Computed values

[RPBE] RuSeTe (Pmn21), (100) surface, 3.9 Å film (remark: doubtful: it includes the strain energy of another functional's geometry): surface energy σ = 0.64 J m-2
[DFT-LDA] BAlAsSb (P3m1), (11-20) facet, 5.6 Å slab (remark: doubtful: it includes the strain energy of another functional's geometry): surface energy σ = 0.16 J m-2
[DFT (PBEsol)] InAl2N2As (P3m1), (11-20) facet, 8.7 Å slab: surface energy σ = 0.60 J m-2
[DFT (PBE)] alpha-quartz silicon dioxide (P3221), (0001) facet, 9.1 Å slab (remark: doubtful: it includes the strain energy of another functional's geometry): surface energy σ = 2.30 J m-2 [measured: SiO2 (quartz, P3121): mean surface energy 0.78 J/m² (powder)]
[DFT (PBE)] RuNiSi4 (P4/mmm), (101) facet, 9.6 Å slab: surface energy σ = 1.16 J m-2
[DFT (PBEsol)] TiTaGe2Si2 (F222), (110) surface, 4.2 Å film: surface energy σ = 1.51 J m-2
[DFT (PBE)] TaNiAl2 (I-4m2), (100) facet, 7.5 Å slab (remark: doubtful: it includes the strain energy of another functional's geometry): surface energy σ = 1.85 J m-2
[DFT (PBEsol)] ordered Ge0.5Si0.5O2 (C2), (001) facet, 19.0 Å slab: surface energy σ = 1.27 J m-2
[DFT (PBEsol)] alpha-CdSO4 (Pmn21), (100) surface, 9.8 Å film: surface energy σ = 0.39 J m-2
[DFT (PBE)] B1 lead(II) selenide, (001) facet, 12.2 Å slab (remark: doubtful: it includes the strain energy of another functional's geometry): surface energy σ = 0.23 J m-2
[DFT (PBEsol)] rhombohedral bismuth (R-3m), (0001) facet, 11.6 Å slab: surface energy σ = 0.28 J m-2 [measured: Bi (phase not stated): mean surface energy 0.5 J/m² (513 K)]
[DFT (PBE)] AuSbTe2 (R3m), (11-20) facet, 8.3 Å slab: surface energy σ = 0.27 J m-2
[PBE+D3] AuCd (P-6m2), (11-20) facet, 6.1 Å slab (remark: doubtful: it includes the strain energy of another functional's geometry): surface energy σ = 1.12 J m-2
[DFT-LDA] PdSeS (P21/c), (010) surface, 11.5 Å film (remark: doubtful: it includes the strain energy of another functional's geometry): surface energy σ = 0.76 J m-2
[rSCAN] Si3CSn2 (Imm2), (010) facet, 17.7 Å slab (remark: doubtful: it includes the strain energy of another functional's geometry): surface energy σ = 1.23 J m-2
[r2SCAN meta-GGA] ramsdellite manganese dioxide (Pnma), (100) facet, 13.6 Å slab (remark: not the ground state; doubtful: it includes the strain energy of another functional's geometry): surface energy σ = 1.30 J m-2
[DFT (PBEsol)] NaLi2H3 (P-3m1), (10-10) facet, 10.5 Å slab: surface energy σ = 0.77 J m-2
[DFT (PBE)] ordered Ga0.8Al0.2Sb (Imm2), (100) facet, 6.6 Å slab: surface energy σ = 0.50 J m-2
[rigid-ion Morse (force field)] ordered Mg0.5Zn0.5O (R-3m), (11-20) facet, 5.9 Å slab: surface energy σ = 1.96 J m-2
[DFT (PBEsol)] BAlN2 (Pmn21), (100) facet, 12.7 Å slab: surface energy σ = 0.89 J m-2
[DFT (PBEsol)] CaGaN (P4/nmm), (100) facet, 7.1 Å slab: surface energy σ = 1.21 J m-2
[PET-OMat-S (machine-learned potential)] GaAlPSb (R3m), (11-20) facet, 8.2 Å slab: surface energy σ = 0.46 J m-2
[DFT (PBE)] Sc5GaN6 (C2/m), (100) facet, 20.3 Å slab: surface energy σ = 1.06 J m-2
[DFT (PBE)] Ga2AlP3 (Imm2), (100) facet, 7.7 Å slab (remark: doubtful: it includes the strain energy of another functional's geometry): surface energy σ = 0.81 J m-2